Computed values

r2SCAN+rVV10 run on substrate-free ultrathin film of anatase-type TiO₂ (parent space group I41/amd, (101) orientation, 4 cation layers), 2×1 cell, 1 × (3 O replaced by 2 N) on each face per 39 Å² cell (remark: not checked against measurements) finished: mean nearest-neighbor cation–anion distance in cation layer 1 from the surface (two-face average) = 1.909 angstrom, mean nearest-neighbor cation–anion distance in cation layer 2 from the surface (two-face average) = 1.950 angstrom
r2SCAN+rVV10 run on slab model of the antipolar orthorhombic Pbca Hf₀.₅Zr₀.₅O₂ (011) surface (free-standing, 8 cation layers), Miller indices referred to a 10.0 × 5.2 × 5.1 Å cell, alternating Hf and Zr planes, 6 H₂O adsorbed per 73 Å² cell on each surface (remark: not checked against measurements; some molecules are loosely bound and turn easily; sensitive to the arrangement of H) finished: average bond distance in metal layer 1 counting from the face with the higher vacuum energy = 2.124 angstrom, average bond distance in metal layer 2 counting from the face with the higher vacuum energy = 2.141 angstrom, average bond distance in metal layer 3 counting from the face with the higher vacuum energy = 2.140 angstrom, average bond distance in metal layer 4 counting from the face with the higher vacuum energy = 2.142 angstrom, average bond distance in metal layer 5 counting from the face with the higher vacuum energy = 2.142 angstrom, average bond distance in metal layer 6 counting from the face with the higher vacuum energy = 2.141 angstrom
r2SCAN+rVV10 run on a free-standing (101) film of 5 cation layers cut from polar orthorhombic (Pca21) ZrO2, polar axis c, bare (remark: not checked against measurements; it may have no barrier to the lower form; only metastable) finished: mean cation–anion bond length in cation layer 1 (numbered from the positively polarized face) = 2.040 angstrom, mean cation–anion bond length in cation layer 2 (numbered from the positively polarized face) = 2.160 angstrom, mean cation–anion bond length in cation layer 3 (numbered from the positively polarized face) = 2.139 angstrom, mean cation–anion bond length in cation layer 4 (numbered from the positively polarized face) = 2.143 angstrom, mean cation–anion bond length in cation layer 5 (numbered from the positively polarized face) = 2.071 angstrom